DFT results

compound; symmetry; case; functional; remark; result
orthorhombic GeSi₂O₆; C222; (001) biaxial strain, ε = -0.5%; LDA; -; computed lowest direct band-gap energy E_dir 4.657 eV
CuMgAlAs2; Pmmm; -; PBE; -; formation energy from the elements 0.02 eV per atom
MoSe₂; -; two-dimensional crystal, biaxial strain ε_∥ = +0.75%; GFN1-xTB (tight binding); doubtful; m_h* (harmonic average over directions) 1.879 m0
Sn3S2Se; C2/m; -; rSCAN; -; m_h* (harmonic average over directions) 0.116 m0